DFT results

Lu3Ni2Ga4 (space group P-6) | RPBE (remark: +2.06 eV on another face) | adsorption energy of H less that of S by RPBE: 1.54 eV
La2Zn17 (space group R-3m, No. 166) | RPBE (remark: +1.95 eV on another face) | adsorption energy of H less that of S by RPBE: 1.56 eV
Pd6Al (space group R-3m, No. 166) | RPBE (remark: +1.10 eV and +1.34 eV on other faces) | adsorption energy of H less that of S by RPBE: 0.92 eV
CaNi3Ga2 (space group P6/mmm) | RPBE (remark: +1.28 eV and +2.03 eV on other faces) | adsorption energy of H less that of S by RPBE: 1.26 eV
NbPd6Al (space group P4/mmm, No. 123) | RPBE | adsorption energy of H less that of S by RPBE: 1.60 eV